DFT results

formula  symmetry  functional  remark  magnetic moment [Bohr magnetons per atom]
lithium iron titanium oxide Li₂FeTiO₄  Cm  r²SCAN+U  -  0.0
cobalt niobium bromide CoNbBr₆  P1  r²SCAN+U+rVV10  -  0.2
rock salt rubidium fluoride  Fm3̄m  B3LYP  -  0.0
calcium nickel germanide Ca₂Ni₃Ge  R3̄m  DFT-r2SCAN  -  0.0
tantalum beryllium phosphide TaBeP  Pnma  DFT-r2SCAN  -  0.0
SrCrHO₂  P4/mmm  r²SCAN+U+rVV10  -  0.0
thorium gallium nitride Th₃GaN  Pm3̄m  DFT-r2SCAN  -  0.0
LiCN (lithium cyanide)  Pnma  DFT-PBE  -  0.0
Na2MnKrI4  I-42m  DFT-r2SCAN  -  0.6
Mg₂Cr(PO₄)₂  P1̄  r²SCAN+U  -  0.0
Ac4Te5S  Pmc21  r²SCAN+rVV10  -  0.0
Ni₂Si₃P  Pn3̄m  DFT-PBE  -  0.0
sodium tin antimonide NaSnSb  P6₃mc  DFT-PBE  -  0.0
Ba2TiO4  I4/mmm  DFT-r2SCAN  -  0.0
MgMnNi4  F-43m  DFT-r2SCAN  -  1.0
NaHS  P21/m  DFT-PBE  -  0.0
lutetium selenide LuSe₂  P2₁/c  r²SCAN+rVV10  -  0.0
HgAs₂O₆  P3̄1m  r²SCAN+rVV10  -  0.0
Ag₃FeSc₃RhO₉  P3m1  r²SCAN+U  the magnetic order is undecided  0.1
Cs₂SeBr₆ (cesium hexabromoselenate(IV))  P3̄m1  r²SCAN+rVV10  -  0.0
K2NiF4-type dipotassium manganese tetrafluoride  -  r²SCAN+U+rVV10  -  0.0
sodium copper oxide Na₅Cu₃O₆  C2  DFT-r2SCAN  -  0.0
Th-Co-Al compound ThCoAl  C2/m  DFT-r2SCAN  -  0.0
PaO₂F  Pnma  DFT-r2SCAN  -  0.0
Na₂O₂ (disodium peroxide)  Cmce  DFT-PBE  -  0.0
Fe3GeO6  Cc  r²SCAN+U  -  0.9
titanium cobalt silicide Ti₄Co₇Si₄  P4̄3m  DFT-r2SCAN  -  0.3
dittmarite-type KMgPO₄·H₂O  -  r²SCAN+rVV10  -  0.0
sodium gallium titanium oxide NaGaTi₂O₆  Amm2  DFT-r2SCAN  -  0.0
thallium tin telluride Tl₂SnTe₂  P1  r²SCAN+rVV10  -  0.0
mercury palladium iodide HgPdI₃  P1̄  vdW-DF3-opt2  -  0.0
zirconium manganese carbide ZrMn₂C₂  P3̄m1  DFT-r2SCAN  -  0.0